anatase TiO2(001) hydroxylated to 4.7 terminal OH groups/nm², surface Ti atom (bonded to 6 O; 1.5 Å below the adsorbate-free surface's top heavy atom) beside reacted SiH2I2 (split into H2ISi (on O) and I (on Ti)), areal coverage of 0.78 per square nanometer
functional: PBEsol ΔSCF on r2SCAN+rVV10 geometries
remark: its lab check passed, but had no case like this; the real surface's full reconstruction is left out; other products may be lower; less sure, as electrons probably drifted into a level that the hole pulls down; less sure for a transition metal in a compound
core-level Ti 2p3/2 binding-energy shift (relative to the substrate's own line): -0.57 eV